compound, symmetry, case, theory, remark, result
baddeleyite (zirconium(IV) oxide), -, "As on the Zr site (AsZr), net spin moment: 0 μB for charge +1, 1 μB for charge 0", HISS, one charge is never the lowest (negative U); this method missed its lab check, (+1/0) donor level above the valence band 3.46 eV; (+1/0) donor level below the conduction band 2.68 eV
monoclinic hafnium(IV) oxide, -, "Al on the Hf site adjacent to W on the Hf site (AlHf–WHf), lowest-energy configuration for each charge state", DFT (r2SCAN), its two charges lie on unlike sites or axes; not checked against measurements, "(+1/0) donor level above the valence band 2.62 eV; rate of change with pressure of ET − EV for the (+1/0) level 4 meV/GPa; pressure dependence of the (+1/0) level depth below EC, d(EC − ET)/dP 2 meV/GPa"
bixbyite diindium trioxide, #206, "Ga on the In site adjacent to the In vacancy (GaIn–VIn), 6-fold O-coordinated In site (mean distance 2.19 Å) and 6-fold O-coordinated In site (mean distance 2.19 Å), total magnetic moment 2 μB for q = +1 and 1 μB for q = 0", HISS, the same atoms are lower as another defect; this method missed its lab check, (+1/0) donor level above the valence band 1.37 eV; (+1/0) donor level below the conduction band 2.17 eV
3R-moly disulfide, #160, "Bi on the S site (BiS), at the 3a Wyckoff position with 3 Mo nearest neighbours, average distance 2.40 Å", r²SCAN+rVV10 with HSE06 band edges, "not converged with the cell's size; spin-orbit coupling matters here, and is left out; this method missed its lab check", (0/-1) acceptor level above the valence band 0.22 eV; (0/-1) acceptor level below the conduction band 1.21 eV
gallium monoarsenide, -, "Rh on the Ga site (RhGa), net spin moment: 0 μB for charge +2, 1 μB for charge +1", hybrid DFT (HSE06), one charge would lose its carrier to a band, (+2/+1) double donor level above the valence band -0.01 eV; (+2/+1) double donor level below the conduction band 1.36 eV
diamond cubic Si, Fd-3m, "Ge on Si's site next to Te on Si's site, net spin 0 μB at charge +2 and 1 μB at charge +1", HISS, this method missed its lab check, (+2/+1) double donor level above the valence band 1.03 eV; (+2/+1) double donor level below the conduction band 0.39 eV
Bi3SbTe6, #166, "C on the Te site (CTe), ordered alloy, 6c site with 3 Bi nearest neighbors at an average distance of 3.07 Å", r²SCAN+rVV10 with HSE06 band edges, "a lower state may be missing; spin-orbit coupling matters here, and is left out; this method missed its lab check", (-1/-2) double acceptor level above the valence band 0.28 eV; (-1/-2) double acceptor level below the conduction band 0.42 eV
indium gallium zinc oxide, #10, "Al on the Ga site adjacent to an O self-interstitial (Al_Ga–O_i), no cation disorder, net spin moment per supercell 0 μB in charge state +2 and 1 μB in charge state +1", DD-r²SCAN, -, (+2/+1) double donor level above the valence band 0.85 eV; (+2/+1) double donor level below the conduction band 3.23 eV
Ni_ad on free-standing ML β-As, -, -, rev-vdW-DF2, such values missed their lab check, "(0/-1) acceptor level above the valence band 1.83 eV; (0/-1) acceptor level below the conduction band -0.27 eV; Fermi-level position of the 0/-1 charge-state transition, with the vacuum level as zero -3.66 eV"
one excess Fe atom in methyl-terminated silicate glass (SiCOH) having 2 methyl groups per 3 Si atoms, -, "cell average, taking the minimum-energy configuration from each cell", r²SCAN+rVV10 on r²SCAN geometries, not checked against measurements; the glass is a bond-switching model, (+2/+1) double donor level above the valence band 2.02 eV; (+1/0) donor level above the valence band 3.53 eV; (0/-1) acceptor level above the valence band 5.13 eV
ordered Hf0.5Zr0.5O2, #4, "Ta on the Hf site (TaHf), alloy with ordered site occupancies", DD-RSH-CAM, "spin-orbit coupling matters here, and is left out; less sure for a partly filled d or f shell; this method missed its lab check", (-2/-4) transition level above the valence band 5.91 eV; (-2/-4) transition level below the conduction band 0.81 eV
C, Fd-3m, "S on C's site next to a vacancy of C, in its lowest form at each charge", DFT (r2SCAN), -, "(0/-1) acceptor level above the valence band 3.02 eV; rate of change with pressure of ET − EV for the (0/-1) level 10 meV/GPa; pressure dependence of the (0/-1) level depth below EC, d(EC − ET)/dP -5 meV/GPa"
4H-carborundum, #186, "Mg on the Si site adjacent to a C self-interstitial (Mg_Si–C_i), Si k-site, spin moment 1 μB at q = +1, 0 μB at q = 0, not the ground-state structure at q = 0 but a metastable one", HISS, it has rearranged away from the named sites; this method missed its lab check, (+1/0) donor level above the valence band 1.50 eV; (+1/0) donor level below the conduction band 2.18 eV
beta-trisilicon tetranitride, #176, "C on the Si site adjacent to Hf on the Si site (CSi–HfSi), net spin moment: 1 μB for charge -1, 0 μB for charge -2", hybrid DFT (HSE06), it has rearranged away from the named sites, (-1/-2) double acceptor level above the valence band 3.88 eV; (-1/-2) double acceptor level below the conduction band 1.88 eV
ordered Ga0.875Al0.125As, #216, "C on the Ga site (CGa), ordered alloy, Wyckoff position 4a, coordinated by 4 As at an average distance of 2.46 Å", hybrid DFT (HSE06), "spin-orbit coupling matters here, and is left out; a charge may not be stable; this method missed its lab check", (+1/0) donor level above the valence band 1.16 eV; (+1/0) donor level below the conduction band 0.32 eV; (0/-1) acceptor level above the valence band 1.35 eV; (0/-1) acceptor level below the conduction band 0.14 eV
rhombohedral lanthanum aluminium oxide, #167, Ag on the Al site (AgAl), DD-RSH-CAM, less sure for a partly filled d or f shell; r2SCAN misplaces the host's 4f levels; the host's gap may be too wide, (0/-1) acceptor level above the valence band 2.82 eV; (0/-1) acceptor level below the conduction band 3.60 eV; (-1/-2) double acceptor level above the valence band 3.68 eV; (-1/-2) double acceptor level below the conduction band 2.74 eV
anatase TiO2, I41/amd, "Sc on Ti's site, net spin 1 μB at charge 0 and 0 μB at charge -1", DD-r²SCAN, the same atoms are lower as another defect; the host itself traps this carrier about as well, (0/-1) acceptor level above the valence band 0.99 eV; (0/-1) acceptor level below the conduction band 2.98 eV
ordered ZnSe0.25S0.75, #215, "Te on the S site (TeS), alloy with ordered site occupancies", DD-RSH-CAM, a charge may not be stable; not converged with the cell's size, (+2/+1) double donor level above the valence band 0.17 eV; (+2/+1) double donor level below the conduction band 3.53 eV; (+1/0) donor level above the valence band 0.36 eV; (+1/0) donor level below the conduction band 3.35 eV
argutite (germanium(IV) oxide), -, "N on the O site (NO), net spin moment: 1 μB for charge 0, 0 μB for charge -1", DFT (r2SCAN), this method missed its lab check, (0/-1) acceptor level above the valence band 1.39 eV; (0/-1) acceptor level below the conduction band 1.11 eV
single Sb interstitial in amorphous sp² BN, -, "cell average, taking the minimum-energy configuration from each cell", DFT (r2SCAN), not checked against measurements; the glass is a bond-switching model; the guest binds to a flaw of the glass in some cells, (+2/+1) double donor level above the valence band 0.34 eV; (+1/0) donor level above the valence band 0.46 eV
interstitial Nb in a-SiCN:H with 39 at.% H, -, "cell average, taking the minimum-energy configuration from each cell", HSE06 on r²SCAN geometries, not checked against measurements; the glass is a bond-switching model, (+2/+1) double donor level above the valence band 1.20 eV; (+1/0) donor level above the valence band 1.99 eV
wurtzite beryllium monoxide, -, Re on the Be site (ReBe), r²SCAN with HSE06 band edges, "spin-orbit coupling matters here, and is left out; less sure for a partly filled d or f shell; the host's gap may be too narrow", (+1/0) donor level above the valence band 5.36 eV; (+1/0) donor level below the conduction band 4.20 eV; (0/-1) acceptor level above the valence band 6.58 eV; (0/-1) acceptor level below the conduction band 2.98 eV
aluminium nitride, -, "Hf on the Al site adjacent to S on the N site (HfAl–SN), lowest-energy configuration for each charge state", DFT (r2SCAN), not checked against measurements, "(+1/0) donor level above the valence band 4.05 eV; rate of change with pressure of ET − EV for the (+1/0) level 3 meV/GPa; pressure dependence of the (+1/0) level depth below EC, d(EC − ET)/dP 39 meV/GPa"
galena (lead monosulfide), -, C on the S site (CS), DD-RSH-CAM, "spin-orbit coupling matters here, and is left out; a charge may not be stable; this method missed its lab check", (+4/+3) transition level above the valence band 0.00 eV; (+4/+3) transition level below the conduction band 0.59 eV
alpha-aluminum(III) oxide, -, "Ag on the Al site (AgAl), net spin moment: 2 μB for charge 0, 1 μB for charge -1", hybrid DFT (HSE06), -, (0/-1) acceptor level above the valence band 2.90 eV; (0/-1) acceptor level below the conduction band 5.22 eV
gallium mononitride, -, "Li on the Ga site adjacent to Mg on the Ga site (LiGa–MgGa), lowest-energy configuration for each charge state", hybrid DFT (HSE06), the pair may not be bound; not checked against measurements, "(-2/-3) triple acceptor level above the valence band 1.99 eV; rate of change with pressure of ET − EV for the (-2/-3) level 2 meV/GPa; pressure dependence of the (-2/-3) level depth below EC, d(EC − ET)/dP 36 meV/GPa"
diamond-cubic Ge, Fd-3m, "Al on Ge's site next to Al on Ge's site, net spin 0 μB at charge 0 and 1 μB at charge -1", HISS, the pair isn't bound at some charges; this method missed its lab check, (0/-1) acceptor level above the valence band 0.05 eV; (0/-1) acceptor level below the conduction band 1.01 eV
gallium monophosphide, -, "P vacancy (VP), net spin moment: 1 μB for charge +2, 0 μB for charge +1", DFT (r2SCAN), one charge is never the lowest (negative U); one charge would lose its carrier to a band; this method missed its lab check, (+2/+1) double donor level above the valence band -0.16 eV; (+2/+1) double donor level below the conduction band 2.01 eV
ordered Ga0.125Al0.875N, #8, "Au on the Ga site (AuGa), alloy with ordered site occupancies", G0W0 from r²SCAN + r²SCAN relaxation energies, "spin-orbit coupling matters here, and is left out; less sure for a partly filled d or f shell; the host's gap may be too narrow; not converged with the cell's size; not checked against measurements", (-1/-2) double acceptor level above the valence band 2.98 eV
zircon-type ZrSiO4, -, Cu on the Si site (CuSi), hybrid DFT (HSE06), less sure for a partly filled d or f shell; the host's gap may be too narrow; this method missed its lab check, (-2/-3) triple acceptor level above the valence band 5.26 eV; (-2/-3) triple acceptor level below the conduction band 1.20 eV
hexagonal cadmium(II) selenide, -, Te on the Se site (TeSe), DD-RSH-CAM, "spin-orbit coupling matters here, and is left out; a charge may not be stable", (+2/0) transition level above the valence band 0.04 eV; (+2/0) transition level below the conduction band 2.07 eV
A-lanthanum sesquioxide, -, "F on the O site adjacent to Sr on the La site (FO–SrLa), lowest-energy configuration for each charge state", hybrid DFT (HSE06), the pair may not be bound; its two charges lie on unlike sites or axes; not checked against measurements, "(0/-2) transition level above the valence band 5.17 eV; rate of change with pressure of ET − EV for the (0/-2) level 12 meV/GPa; pressure dependence of the (0/-2) level depth below EC, d(EC − ET)/dP -7 meV/GPa"